Calculated properties

Task: estimate the HISS result for the (0 0 1) surface plane of YCu4P2 (P42/mnm, No. 136) (3.7 Å film).
Answer: calculated electronic band gap 0.0 eV